Crystal; Space group; Case; Theory; Result
hafnium molybdenum carbide (HfMo2C3); P-3m1, no. 164; -; PBEsol; "near-Fermi-level density of states (DOS, window half-width ≈ 0.2 eV) 0.514 states/eV per atom; Voigt–Reuss–Hill shear modulus 149.0 GPa; Young's modulus (Voigt–Reuss–Hill average) 387.2 GPa; c11 551.9 GPa; c12 168.3 GPa; c13 242.4 GPa"
SnVS3Se; Pm, no. 6; -; rVV10; "near-Fermi-level density of states (DOS, window half-width ≈ 0.2 eV) 0.487 states/eV per atom; spin polarization ratio near the Fermi energy 51.97 %; highest spin magnetic moment among all atomic sites 0.794 μ_B"
Zr3FeRh2 intermetallic; P4/mmm, no. 123; -; optB88-vdW; "near-Fermi-level density of states (DOS, window half-width ≈ 0.2 eV) 0.896 states/eV per atom; spin polarization ratio near the Fermi energy 9.83 %; highest spin magnetic moment among all atomic sites 0.963 μ_B"
rhodium palladium silicide (Rh2PdSi2); P4/mbm, no. 127; -; LDA; near-Fermi-level density of states (DOS, window half-width ≈ 0.2 eV) 0.384 states/eV per atom
hcp In; -; unrelaxed symmetry: Cmcm; GAM; "near-Fermi-level density of states (DOS, window half-width ≈ 0.2 eV) 0.479 states/eV per atom; average Fermi velocity 13.92 10⁵ m/s"
MgLaAgAu; R3m; -; PBEsol; "near-Fermi-level density of states (DOS, window half-width ≈ 0.2 eV) 0.676 states/eV per atom; average Fermi velocity 5.092 10⁵ m/s; Voigt–Reuss–Hill shear modulus 25.91 GPa; Young's modulus (Voigt–Reuss–Hill average) 68.94 GPa; c11 113.2 GPa; c12 55.57 GPa"
PtNi4 intermetallic; I4/m, no. 87; -4.5% strain along the [110] axis, no transverse cell relaxation; N12; "near-Fermi-level density of states (DOS, window half-width ≈ 0.2 eV) 1.462 states/eV per atom; spin polarization ratio near the Fermi energy -70.71 %; highest spin magnetic moment among all atomic sites 0.589 μ_B"
Cr2Ni; Fd-3m; -; optPBE-vdW; near-Fermi-level density of states (DOS, window half-width ≈ 0.2 eV) 1.049 states/eV per atom
iridium nickel silicide (Ir4NiSi2); R-3m, no. 166; (0001)-plane biaxial strain: +3%; rev-vdW-DF2; near-Fermi-level density of states (DOS, window half-width ≈ 0.2 eV) 0.638 states/eV per atom
rhodium nickel phosphide (RhNiP); F-43m, no. 216; in the CuNiP lattice; OFR2; "near-Fermi-level density of states (DOS, window half-width ≈ 0.2 eV) 0.506 states/eV per atom; average Fermi velocity 4.581 10⁵ m/s; highest spin magnetic moment among all atomic sites 0.000 μ_B"
Hf3Si; I4/mmm; -; WC; "near-Fermi-level density of states (DOS, window half-width ≈ 0.2 eV) 0.749 states/eV per atom; average Fermi velocity 3.525 10⁵ m/s"
magnesium nickel arsenide (Mg2Ni3As); R-3m, no. 166; -; LDA; near-Fermi-level density of states (DOS, window half-width ≈ 0.2 eV) 0.531 states/eV per atom
AgIn intermetallic; P-1, no. 2; -; r²SCAN; near-Fermi-level density of states (DOS, window half-width ≈ 0.2 eV) 0.269 states/eV per atom
titanium tantalum silicide (TiTaSi2); P2/m, no. 10; in the TiTaAl2 lattice; PBEsol; "near-Fermi-level density of states (DOS, window half-width ≈ 0.2 eV) 0.799 states/eV per atom; average Fermi velocity 4.152 10⁵ m/s"
Pb2GeSSe5; P3m1, no. 156; in the Sn2GeSSe5 lattice; LDA; near-Fermi-level density of states (DOS, window half-width ≈ 0.2 eV) 0.590 states/eV per atom
nickel silicide (Ni2Si); Fm-3m, no. 225; -; SCAN+rVV10; "near-Fermi-level density of states (DOS, window half-width ≈ 0.2 eV) 0.647 states/eV per atom; average Fermi velocity 4.405 10⁵ m/s"
SrLaAg2Bi2 intermetallic; P-3m1, no. 164; -; LDA (VWN); near-Fermi-level density of states (DOS, window half-width ≈ 0.2 eV) 0.431 states/eV per atom
Sr4TeSI2; P2/m, no. 10; -; r²SCAN; near-Fermi-level density of states (DOS, window half-width ≈ 0.2 eV) 0.459 states/eV per atom
PtSi3C3Sn; Pm; -; rSCAN; near-Fermi-level density of states (DOS, window half-width ≈ 0.2 eV) 0.177 states/eV per atom
Zr3Ga5 intermetallic; Pmmm, no. 47; -; BLYP; near-Fermi-level density of states (DOS, window half-width ≈ 0.2 eV) 0.554 states/eV per atom
fcc Cu; -; -; HSE06; "near-Fermi-level density of states (DOS, window half-width ≈ 0.2 eV) 0.224 states/eV per atom; average Fermi velocity 14.47 10⁵ m/s"
SnZrS2Te2; P3m1, no. 156; -; LDA+SOC; near-Fermi-level density of states (DOS, window half-width ≈ 0.2 eV) 0.220 states/eV per atom
Rh3CuNi4 intermetallic; P4/mmm, no. 123; -; LDA; "near-Fermi-level density of states (DOS, window half-width ≈ 0.2 eV) 1.831 states/eV per atom; highest spin magnetic moment among all atomic sites 0.000 μ_B"
Ba2SrCaCu; P4/mmm; on the lattice of Ba2SrCaAg; vdW-DF-cx; near-Fermi-level density of states (DOS, window half-width ≈ 0.2 eV) 0.737 states/eV per atom
Hf2V3Pt intermetallic; R-3m, no. 166; -; mBEEF; near-Fermi-level density of states (DOS, window half-width ≈ 0.2 eV) 0.772 states/eV per atom
thallium manganese fluoride (TlMnF6); R-3, no. 148; -; PBEsol+U; "near-Fermi-level density of states (DOS, window half-width ≈ 0.2 eV) 0.282 states/eV per atom; spin polarization ratio near the Fermi energy 100 %; highest spin magnetic moment among all atomic sites 3.857 μ_B"
strontium zinc gallium silicide (SrZn2GaSi); I4mm, no. 107; +1.6% uniaxial deformation along [100]; r2SCAN+D4; "near-Fermi-level density of states (DOS, window half-width ≈ 0.2 eV) 0.236 states/eV per atom; E(ε) − E(0) 1.615 meV per atom; applied uniaxial stress (σ > 0 for tension) 1.772 GPa"
Ga2In2N3As; Pmm2, no. 25; (010)-plane biaxial strain: +2.4%; HSE06; "near-Fermi-level density of states (DOS, window half-width ≈ 0.2 eV) 0.076 states/eV per atom; E(ε) − E(0) 12.94 meV per atom; average in-plane stress (tensile positive) 5.391 GPa"
PdAuNiSn; P3m1; -; WC; "near-Fermi-level density of states (DOS, window half-width ≈ 0.2 eV) 0.497 states/eV per atom; average Fermi velocity 4.684 10⁵ m/s"
Ti3InGa2 intermetallic; P4/mmm, no. 123; -; rSCAN; near-Fermi-level density of states (DOS, window half-width ≈ 0.2 eV) 0.635 states/eV per atom
niobium tungsten titanium silicide (Nb2WTiSi4); Pmm2, no. 25; -; rVV10; near-Fermi-level density of states (DOS, window half-width ≈ 0.2 eV) 0.496 states/eV per atom
calcium yttrium germanide (CaYGe2); Amm2, no. 38; in the CaYSi2 lattice; PBEsol; "near-Fermi-level density of states (DOS, window half-width ≈ 0.2 eV) 0.534 states/eV per atom; average Fermi velocity 3.714 10⁵ m/s; isotropically averaged Drude plasma energy 3.399 eV; orientation-averaged ρλ product 18.76 10⁻¹⁶ Ω m²"